Calculated properties

4H-SiC [P63mc], Zn on Si's site, on the 2b site with 4 C neighbours at a mean 1.89 Å, with the pure elements as reservoirs; HSE06 (remark: not checked against measurements); ΔHf (EF = E_VBM + Eg/2) 3.95 eV; preferred defect charge q with the electron chemical potential at mid-gap -2 e; formation energy in the +1 charge state with the Fermi level at the valence band maximum 4.87 eV; formation energy in the 0 charge state with the Fermi level at the valence band maximum 5.11 eV; formation energy in the -1 charge state with the Fermi level at the valence band maximum 5.85 eV; formation energy in the -2 charge state with the Fermi level at the valence band maximum 7.09 eV
rhombohedral YOF, N substitutional on F, each chemical potential set to the energy per atom of the pure element; HSE06 (remark: not checked against measurements); ΔHf (EF = E_VBM + Eg/2) 7.86 eV; preferred defect charge q with the electron chemical potential at mid-gap -2 e; formation energy in the +4 charge state with the Fermi level at the valence band maximum 0.24 eV; formation energy in the +3 charge state with the Fermi level at the valence band maximum 1.52 eV; formation energy in the +2 charge state with the Fermi level at the valence band maximum 3.21 eV; formation energy in the +1 charge state with the Fermi level at the valence band maximum 5.35 eV
CuAu-I AlGaAs2, Li substitutional on Ga, ordered alloy, chemical potentials referenced to the elemental phases; HSE06 (remark: not checked against measurements); ΔHf (EF = E_VBM + Eg/2) 0.94 eV; preferred defect charge q with the electron chemical potential at mid-gap -2 e; formation energy in the 0 charge state with the Fermi level at the valence band maximum 2.05 eV; formation energy in the -1 charge state with the Fermi level at the valence band maximum 2.30 eV; formation energy in the -2 charge state with the Fermi level at the valence band maximum 2.79 eV
monoclinic HfO2 [P2_1/c, monoclinic], Sn substitutional on Hf, each chemical potential set to the energy per atom of the pure element; HSE06 (remark: a hybrid suits this metal reservoir poorly; not checked against measurements); ΔHf (EF = E_VBM + Eg/2) 6.43 eV; preferred defect charge q with the electron chemical potential at mid-gap 0.00 e; formation energy in the 0 charge state with the Fermi level at the valence band maximum 6.43 eV; formation energy in the -2 charge state with the Fermi level at the valence band maximum 15.48 eV
tetragonal TiPbO3, Zn substitutional on Pb, each chemical potential set to the energy per atom of the pure element; r²SCAN with HSE06 band edges (remark: not checked against measurements); ΔHf (EF = E_VBM + Eg/2) 0.60 eV; preferred defect charge q with the electron chemical potential at mid-gap 0.00 e
GaInZnO4 [R3m, rhombohedral], As in an interstitial position, each chemical potential set to the energy per atom of the pure element; rev-vdW-DF2 with HSE06 band edges (remark: a lower state may be missing; an unsure finite-size correction; not checked against measurements); ΔHf (EF = E_VBM + Eg/2) 1.67 eV; preferred defect charge q with the electron chemical potential at mid-gap 3 e
zinc-blende InP [F-43m, cubic], Pt in an interstitial position, each chemical potential set to the energy per atom of the pure element; rev-vdW-DF2 with HSE06 band edges (remark: a lower state may be missing; not checked against measurements); ΔHf (EF = E_VBM + Eg/2) 1.54 eV; preferred defect charge q with the electron chemical potential at mid-gap 0.00 e
2H-WSe2, H in an interstitial position, each chemical potential set to the energy per atom of the pure element; HSE06 (remark: not checked against measurements); ΔHf (EF = E_VBM + Eg/2) 1.08 eV; preferred defect charge q with the electron chemical potential at mid-gap 1 e; formation energy in the +1 charge state with the Fermi level at the valence band maximum 0.33 eV; formation energy in the 0 charge state with the Fermi level at the valence band maximum 1.44 eV
ferroelectric orthorhombic ZrO2, P substitutional on Zr, each chemical potential set to the energy per atom of the pure element; HSE06 (remark: a hybrid suits this metal reservoir poorly; not checked against measurements); ΔHf (EF = E_VBM + Eg/2) 5.99 eV; preferred defect charge q with the electron chemical potential at mid-gap 1 e; formation energy in the +1 charge state with the Fermi level at the valence band maximum 3.22 eV; formation energy in the -1 charge state with the Fermi level at the valence band maximum 10.20 eV
quartz (SiO2) [P3_221, trigonal], Ag substitutional on Si, each chemical potential set to the energy per atom of the pure element; HSE06 (remark: not checked against measurements); ΔHf (EF = E_VBM + Eg/2) 12.24 eV; preferred defect charge q with the electron chemical potential at mid-gap -1 e; formation energy in the +2 charge state with the Fermi level at the valence band maximum 10.67 eV; formation energy in the 0 charge state with the Fermi level at the valence band maximum 13.74 eV; formation energy in the -1 charge state with the Fermi level at the valence band maximum 16.16 eV; formation energy in the -2 charge state with the Fermi level at the valence band maximum 20.52 eV
Al7InN8 [Cm, monoclinic], Mg substitutional on Al, ordered-alloy cell, site 2a, N coordination number 4, mean distance to these N atoms 1.91 Å, with elemental reference states as the atomic chemical potentials; HSE06 (remark: a lower state may be missing; not checked against measurements); ΔHf (EF = E_VBM + Eg/2) 1.91 eV; preferred defect charge q with the electron chemical potential at mid-gap -1 e; formation energy in the -1 charge state with the Fermi level at the valence band maximum 4.18 eV
orthorhombic ZrPbO3, Sn substitutional on Pb, 4-fold oxygen-coordinated 4g site, mean bond distance 2.50 Å, atomic chemical potentials fixed at their elemental reference values; r²SCAN with HSE06 band edges (remark: not checked against measurements); ΔHf (EF = E_VBM + Eg/2) 0.27 eV; preferred defect charge q with the electron chemical potential at mid-gap 0.00 e
rutile SnO2 [P42/mnm], interstitial Ta, with the pure elements as reservoirs; r²SCAN with HSE06 band edges (remark: a lower state may be missing; an unsure finite-size correction; not checked against measurements); ΔHf (EF = E_VBM + Eg/2) -4.03 eV; preferred defect charge q with the electron chemical potential at mid-gap 5 e
cubic In2O3, Ta substitutional on In, 24d Wyckoff site, 6-fold oxygen coordination, average distance 2.19 Å, chemical potentials equal to those of the pure elements; r²SCAN with HSE06 band edges (remark: not checked against measurements); ΔHf (EF = E_VBM + Eg/2) -6.34 eV; preferred defect charge q with the electron chemical potential at mid-gap 2 e
cristobalite-like GeSe2 [I-42d, tetragonal], La substitutional on Ge, each chemical potential set to the energy per atom of the pure element; rev-vdW-DF2 with HSE06 band edges (remark: not converged with the cell's size; not checked against measurements); ΔHf (EF = E_VBM + Eg/2) -2.37 eV; preferred defect charge q with the electron chemical potential at mid-gap -1 e
Al7GaN8 [Cm, monoclinic], H substitutional on N, at the 4b lattice site of an ordered alloy, with 3 aluminum and 1 gallium neighbours averaging 1.90 Å from the site, atoms exchanged with the pure elemental phases; rev-vdW-DF2 with HSE06 band edges (remark: not checked against measurements); ΔHf (EF = E_VBM + Eg/2) 4.78 eV; preferred defect charge q with the electron chemical potential at mid-gap 2 e
orthorhombic Ta2Bi2SrO9 [Cmc2_1, orthorhombic], Zn substitutional on Ta, each chemical potential set to the energy per atom of the pure element; HSE06 (remark: a hybrid suits this metal reservoir poorly; not checked against measurements); ΔHf (EF = E_VBM + Eg/2) 8.25 eV; preferred defect charge q with the electron chemical potential at mid-gap -3 e; formation energy in the -3 charge state with the Fermi level at the valence band maximum 13.93 eV
cubic AlP, Ti substitutional on Al, each chemical potential set to the energy per atom of the pure element; rev-vdW-DF2 with HSE06 band edges (remark: not checked against measurements); ΔHf (EF = E_VBM + Eg/2) 0.89 eV; preferred defect charge q with the electron chemical potential at mid-gap 1 e
α-Bi2Te3, F substitutional on Te, substitutional 3a site bonded to 6 Bi, mean bond length at the site 3.27 Å, atoms exchanged with the pure elemental phases; HSE06 (remark: not checked against measurements); ΔHf (EF = E_VBM + Eg/2) -1.96 eV; preferred defect charge q with the electron chemical potential at mid-gap 1 e; formation energy in the +1 charge state with the Fermi level at the valence band maximum -2.38 eV; formation energy in the -1 charge state with the Fermi level at the valence band maximum -0.95 eV
beta-Ga2O3 [C2/m, monoclinic], Al in an interstitial position, each chemical potential set to the energy per atom of the pure element; HSE06 (remark: a lower state may be missing; not checked against measurements); ΔHf (EF = E_VBM + Eg/2) -3.00 eV; preferred defect charge q with the electron chemical potential at mid-gap 3 e; formation energy in the +3 charge state with the Fermi level at the valence band maximum -9.34 eV
cubic Y2O3 [Ia-3], Pt on Y's site, on the 24d site with 6 O neighbours at a mean 2.28 Å, with the pure elements as reservoirs; HSE06 (remark: a hybrid suits this metal reservoir poorly; not checked against measurements); ΔHf (EF = E_VBM + Eg/2) 9.53 eV; preferred defect charge q with the electron chemical potential at mid-gap -1 e; formation energy in the +3 charge state with the Fermi level at the valence band maximum 6.22 eV; formation energy in the +2 charge state with the Fermi level at the valence band maximum 6.31 eV; formation energy in the +1 charge state with the Fermi level at the valence band maximum 7.29 eV; formation energy in the 0 charge state with the Fermi level at the valence band maximum 9.82 eV
alpha-TeO2, Zn in an interstitial position, each chemical potential set to the energy per atom of the pure element; r²SCAN with HSE06 band edges (remark: a lower state may be missing; not checked against measurements); ΔHf (EF = E_VBM + Eg/2) -0.08 eV; preferred defect charge q with the electron chemical potential at mid-gap 2 e
Ge4Se3S [P-1, triclinic], Cl substitutional on S, ordered alloy, chemical potentials referenced to the elemental phases; r²SCAN+rVV10 with HSE06 band edges (remark: not checked against measurements); ΔHf (EF = E_VBM + Eg/2) 0.00 eV; preferred defect charge q with the electron chemical potential at mid-gap 1 e
wurtzite InN [P63mc], interstitial Mg, with the pure elements as reservoirs; HSE06 (remark: an unsure finite-size correction; a lower state may be missing; not checked against measurements); ΔHf (EF = E_VBM + Eg/2) -1.00 eV; preferred defect charge q with the electron chemical potential at mid-gap 2 e; formation energy in the +2 charge state with the Fermi level at the valence band maximum -1.68 eV